Calculated properties

the gas-phase dissociative electron attachment e⁻ + (CF3CO)2O → CF3C(O)OCO⁻ (as loosely held pieces) + CF3 (parent molecule: trifluoroacetic anhydride) was studied in ωB97M-V//ωB97X-D3(BJ) (remark: not checked against measurements), where its thermodynamic energy threshold E_thr at 0 K equals -0.39 eV.